Simulation summary

Calculations on HfTiN2F2 in P-4m2 with SevenNet-l3i5 (machine-learned potential) yield a cell volume per atom of 11.0 Å³ per atom.